With DFT-r2SCAN, we obtain for tetragonal Ir1 Sb1 Zr1 (space group P-42m, tetragonal) an enthalpy of formation of -0.79 eV per atom.